Calculated properties

We ran DFT-PBE on rhombohedral Hf1 Ta1 V4 in R-3m, no. 166 (remark: doubtful) and found that its density of states within about 0.4 eV of the Fermi level is 1.458 states/eV per atom. We ran r2SCAN+rVV10 on As substituting for Se (site 4 of 4) in TaSSe in P3m1 (25% As) and found that its density of states within about 0.4 eV of the Fermi level is 0.704 states/eV per atom. We ran PBE+D3(BJ) on monoclinic Hf3 S3 Se5 Ta1 in Pm, no. 6 (remark: doubtful) and found that its density of states within about 0.4 eV of the Fermi level is 0.254 states/eV per atom. We ran DFT-PBEsol on jacutingaite (Pt₂HgSe₃) and found that its density of states within about 0.4 eV of the Fermi level is 0.181 states/eV per atom. When Pt(Cu) in θ-CuGa₂ in P4/mmm, no. 123 (doped with 12.5% platinum and biaxially strained by -0.75% in the (001) plane) is calculated with DFT (LDA), the density of states within about 0.4 eV of the Fermi level is 0.264 states/eV per atom. We ran DFT (r2SCAN) on Sr4Al3InSn4 in P3m1 and found that its density of states within about 0.4 eV of the Fermi level is 0.205 states/eV per atom and its energy of mixing from SrInSn and SrAlSn in the P63/mmc structure is 6.798 meV/atom. We ran DFT-PBE on Sn(Sc) in a sheet of Nb1 Sc1 Se2 Te2 (Sn doping level: 25%) and found that its density of states within about 0.4 eV of the Fermi level is 0.391 states/eV per atom. We ran DFT (r2SCAN) on a neutral S vacancy (next to 1 Mo and 2 Re) in a sheet of MoReS4 (36-atom cell) (remark: doubtful) and found that its density of states within about 0.4 eV of the Fermi level is 0.301 states/eV per atom. When tetragonal Au1 Cu1 In4 in I422, no. 97 is calculated with DFT-PBE, the density of states within about 0.4 eV of the Fermi level is 0.354 states/eV per atom. When Hf(Nb) in tetragonal Al5 Cu1 Nb1 Ti1 in P4/mmm, no. 123 (1-in-4 replacement) is calculated with DFT-PBEsol, the density of states within about 0.4 eV of the Fermi level is 0.708 states/eV per atom. We ran DFT (r2SCAN) on V(Li) (q = 0) (next to 8 Li) in cubic Li3 Pb1 in Fm-3m, no. 225 (cell size N_atoms = 32) and found that its density of states within about 0.4 eV of the Fermi level is 0.335 states/eV per atom. When TiN (titanium(III) nitride) is calculated with DFT-PBE, the density of states within about 0.4 eV of the Fermi level is 0.423 states/eV per atom.